First-principles data

AlN, Ca–Be complex (Ca_Al–Be_Al), charge -1, spin 1/2, about C1 symmetry, nucleus: N with 1 Be at 1.79 Å, 2 Al at 1.90 to 1.92 Å and 1 Ca at 2.21 Å, with the most spin | HSE06 hybrid DFT | principal ¹⁴N hyperfine value (smallest in size): -7.59 MHz | principal ¹⁴N hyperfine value (middle in size): -7.67 MHz | principal ¹⁴N hyperfine value (largest in size): 99.5 MHz | core-polarization part of the isotropic ¹⁴N hyperfine coupling: -35.5 MHz